r2SCAN + transition-state theory gives V_O in a-In-Ga-Zn-O (In:Ga:Zn = 2:3:1) (mean of the samples) (remark: a learned potential made the glass; not checked against measurements) a log10(D [cm²/s]) (q = +2, T = 100 °C) of -22.1, a log10(D [cm²/s]) (q = +2, T = 200 °C) of -17.7, a log10(D [cm²/s]) (q = +2, T = 300 °C) of -14.9 and a log10(D [cm²/s]) (q = +2, T = 400 °C) of -12.9.
r2SCAN on r2SCAN+rVV10 geometries gives the reaction Si-N + H2 → Si-H + H-N of one molecule with one Si-N bond in hydrogenated amorphous silicon nitride (SiN:H) with 20% H (modelled as Si44N62H26) (at one 1.88 Å bond picked for a low transition state, with the attacked Si bonded to 4 N, and the leaving N to 3 Si at angles of 119° and 129° to the bond) (remark: the same calculation in r2SCAN+rVV10 missed its lab check on reaction energies; the glass is a bond-switching model; counted from a lower form of the glass) an energy of reaction from the separated gas molecule and glass, negative when energetically favored of -0.56 eV.
r2SCAN meta-GGA predicts that Sb on Si's site at the 90° Shockley partial in Si (Fd-3m) (Burgers vector 1/6⟨112⟩, line along ⟨110⟩, glide plane (111), core structure: glide set, with the double-period reconstruction, one defect per 15.4 Å of line) has a shortest bond length of Sb at the dislocation core in the +1 charge state of 2.58 Å, a net atomic charge of Sb at the dislocation core from Löwdin population analysis, charge state +1 of 0.31 e, a separation between the most favourable binding site and the centre of the dislocation core in charge state +1 of 4.1 Å and a percentage excess in Voronoi volume, in the pristine core, at its preferred site in charge state +1 of 6.6 %.
PBEsol + Kubo-Greenwood gives randomly placed C vacancies in titanium carbide (Fm-3m) (C-site fraction 6%, overall site fraction 2.9/100, no phonons, direction-averaged) (remark: not checked against measurements) a ρ_0 of 172 μΩ-cm and a residual resistivity per unit defect concentration of 60 μΩ cm per % of sites.
rev-vdW-DF2 gives an ordered monolayer of the thiol C6H6S (R-SH → RS* + ½ H2, R = phenyl) on clean Ta(110) (molecular coverage 3.72 nm⁻², 2 per periodic cell) (remark: this kind of calculation missed its lab check; such changes were mostly too negative; a packing with broken molecules is lower, so the layer may not last) a work function shift ΔΦ on coating of -1.87 eV.
PBE0-D3(BJ)//ωB97X-D3(BJ) predicts that gaseous W(CO)(PH3)⁺ (sextet, cation of: carbonyl(phosphine)tungsten) (remark: the doublet is spin-contaminated, so the true gap may differ much) has an electronic spin-splitting energy, E(S = 1/2) − E(S = 5/2) of 0.73 eV.
LAK on r2SCAN geometries gives an O atom (bonded to 1 In and 2 Ga; 2.74 Å from the defect) at interstitial H (charge -1; as H on metal; nearest metals Ga at 1.6 Å, Ga at 2.3 Å, In at 2.5 Å, Ga at 3.0 Å and Ga at 3.2 Å) in non-crystalline InGaZnO4 formed by cooling at 270 kelvin per picosecond (remark: such values missed their lab check; a learned potential made the glass; usually not the lowest form at this charge) a ¹⁷O quadrupolar coupling constant C_Q of 3.76 MHz.
optB88-vdW//rev-vdW-DF2 gives RuHCl3* dissociation to RuCl3* + H* at the (0001) surface of ruthenium (remark: this method puts whole depositions too far uphill) a Δ_rE for separately adsorbed species of 0.20 eV.